Computed values

crystal, symmetry, case, method, remark, E − E(P21/m ordering) [meV atom⁻¹]
In2SeS, Cm, -, PBE+D3, doubtful: it includes the strain energy of another functional's geometry, -0.162
Ta3VC4, C2/m, R-3m order, RPBE, doubtful: it includes the strain energy of another functional's geometry, -0.067
Ta₂ZrC₃, P2/m, -, DFT-PBE, doubtful: it includes the strain energy of another functional's geometry, 16.03
Ti₃ZrSi₄, Pm, -, SevenNet-l3i5 (machine-learned potential), -, -0.254
Sn₂S₃Se, P2/m, -, PET-OMAD-S+D3(BJ) (machine-learned potential), -, 0.393
Al₃Ni₂Co, P2/m, -, revPBE, doubtful: it includes the strain energy of another functional's geometry, 2.531
PdPtSi₂, Pmn2₁, -, PET-OMat-S (machine-learned potential), -, -0.617
Ti₃HfSi₄, Pm, "ordering with Pm symmetry, 40% of pairs unlike", DFT (LDA), doubtful: it includes the strain energy of another functional's geometry, 0.039
Hf2Se3Te, Cm, P3m1 order, PBE+D3(BJ), -, -3.442
TiZr₂N₃, P2/m, -, DFT-PBE, doubtful: it includes the strain energy of another functional's geometry, 8.838